formula & symmetry & case & method & remark & result \\
\hline
Fe5B2Si & I4/mcm & Cd on the Si site, 1 of 4 replaced & PBEsol+DMFT & - & largest local d moment surviving at long times in the paramagnet 1.352 μ_B; maximum instantaneous local moment of a d shell 2.119 μ_B \\
HfTaAl4 & F-43m & neutral Al-on-Hf antisite, 48-atom cell & DFT-LDA & - & electronic DOS in a window of about ±0.4 eV centered on the Fermi energy 0.440 states/eV per atom \\
YTiSi2O7 & C2 & H substituting for O (site 2 of 4), 14.3% H & GW (G₀W₀@r2SCAN) & - & calculated largest gap near E_F 3.960 eV; calculated gap between the highest occupied and lowest unoccupied levels 2.318 eV \\
ZnCd7SeTe7 & Cm & S on the Te site (site 3 of 7), 1 of 21 replaced & HSE06 hybrid DFT & doubtful: it includes the strain energy of another functional's geometry & substitutional energy -0.19 eV \\
Sc6Sb5Se & C2/m & - & SOGGA & doubtful: it includes the strain energy of another functional's geometry & E_f -1.07 eV/atom \\
PtCo3 & I4/mmm & (100) slab, 7.2 Å thick layer & DFT (PBEsol) & - & work function Φ 4.92 eV \\
Ti2Sn & I4/mmm & - & DFT (PBEsol) & - & E_f -0.39 eV/atom \\
Y3Ge2 & P4/mbm & (101) slab, 7.3 Å thick layer & r2SCAN meta-GGA & - & average nearest-neighbor distance 2.773 Å; slab thickness d between the centres of the outermost atoms 6.415 Å; shortest nearest-neighbor distance 2.534 Å \\